DFT results

Ag6 Ba1 P2 [P4/mmm] / r²SCAN / imaginary part of the interband dielectric function at 0.5 eV: 12 / imaginary part of the interband dielectric function at 0.75 eV: 14 / imaginary part of the interband dielectric function at 1 eV: 22 / imaginary part of the interband dielectric function at 1.25 eV: 30 / imaginary part of the interband dielectric function at 1.5 eV: 16 / imaginary part of the interband dielectric function at 2 eV: 9.0
Y6MgRh2 [Immm] / r²SCAN / imaginary part of the interband dielectric function at 3 eV: 10 / imaginary part of the interband dielectric function at 5 eV: 4.9
Al1 In5 Y6 [Cmmm] / r²SCAN / imaginary part of the interband dielectric function at 0.5 eV: 9.8 / imaginary part of the interband dielectric function at 0.75 eV: 14 / imaginary part of the interband dielectric function at 1 eV: 33 / imaginary part of the interband dielectric function at 1.25 eV: 44 / imaginary part of the interband dielectric function at 1.5 eV: 35 / imaginary part of the interband dielectric function at 2 eV: 25
Ca1 Pd5 Zr4 [P4/mmm] / r²SCAN / imaginary part of the interband dielectric function at 3 eV: 6.4 / imaginary part of the interband dielectric function at 5 eV: 10
Rh1 Sb2 Ti6 [P-62m] / r²SCAN / imaginary part of the interband dielectric function at 3 eV: 17 / imaginary part of the interband dielectric function at 5 eV: 10
Ag1 Ru2 Y6 [Immm] / r²SCAN / imaginary part of the interband dielectric function at 3 eV: 12 / imaginary part of the interband dielectric function at 5 eV: 5.5
Ca2 Ge1 Ir4 P3 [P-4m2] / r²SCAN / imaginary part of the interband dielectric function at 0.5 eV: 40 / imaginary part of the interband dielectric function at 0.75 eV: 39 / imaginary part of the interband dielectric function at 1 eV: 42 / imaginary part of the interband dielectric function at 1.25 eV: 35 / imaginary part of the interband dielectric function at 1.5 eV: 22 / imaginary part of the interband dielectric function at 2 eV: 14
Ba1 Pt1 Rh1 [Imma] / r²SCAN / imaginary part of the interband dielectric function at 3 eV: 11 / imaginary part of the interband dielectric function at 5 eV: 7.1
UIrB3 [P63/mmc] / r²SCAN / imaginary part of the interband dielectric function at 0.5 eV: 34 / imaginary part of the interband dielectric function at 0.75 eV: 25 / imaginary part of the interband dielectric function at 1 eV: 20 / imaginary part of the interband dielectric function at 1.25 eV: 20 / imaginary part of the interband dielectric function at 1.5 eV: 20 / imaginary part of the interband dielectric function at 2 eV: 22
Ga10 Pt1 Sr2 [I4/mmm] / r²SCAN / imaginary part of the interband dielectric function at 0.5 eV: 55 / imaginary part of the interband dielectric function at 0.75 eV: 51 / imaginary part of the interband dielectric function at 1 eV: 33 / imaginary part of the interband dielectric function at 1.25 eV: 26 / imaginary part of the interband dielectric function at 1.5 eV: 18 / imaginary part of the interband dielectric function at 2 eV: 20
Ru3 Th7 [P6<sub>3</sub>mc] / r²SCAN / imaginary part of the interband dielectric function at 3 eV: 16 / imaginary part of the interband dielectric function at 5 eV: 9.5
Co2RuGa3 [P4/mmm] / r²SCAN / imaginary part of the interband dielectric function at 3 eV: 11 / imaginary part of the interband dielectric function at 5 eV: 7.9